Within rev-vdW-DF2, W(CH₂)/t-WSi₂(112) (Si-terminated) is found to have a shortest W–Si bond length between adsorbate and surface of 2.50 Å, a shortest adsorbate-surface W-W bond length of 3.07 Å, a shortest C–Si bond length between adsorbate and surface of 1.90 Å, an intra-adsorbate W–C bond length of 2.14 Å and an intra-adsorbate C–H bond length of 1.10 Å.